Computed values

Compound	System	Functional	Remark	Result
monoclinic zirconium(IV) oxide	(Ta_Zr–Sc_Zr) defect complex, charge -1, spin 1/2, about C1 symmetry, nucleus: Sc with 7 O at 2.07 to 2.36 Å, part of the defect, 3.27 Å from the atom with the most spin	r2SCAN on HSE06 geometries	-	N↑ − N↓ in the atom's Voronoi cell 0.002 electrons
amorphous multicomponent oxide with In, Ga and Zn cations in a mole ratio of 3:1:1	H atom (of a hydroxyl; nearest O at 1.004 and 1.55 Å; its O has Ga at 1.93 Å (which has 3 O), In at 2.27 Å (6 O), Zn at 2.28 Å (5 O)) at interstitial H (charge -1; as a hydroxyl; nearest metals Zn at 2.5 Å, In at 2.6 Å, In at 2.6 Å, Ga at 2.6 Å and In at 2.9 Å)	HSE06 on r2SCAN geometries	such values missed their lab check, which had only other elements; a learned potential made the glass; metals trap two of the electrons, and in HSE06 such forms are almost never as stable as charge +1; includes a lasting rearrangement of the glass	electric quadrupole coupling constant C_Q of the ²H nucleus 0.180 MHz; quadrupolar asymmetry 0.03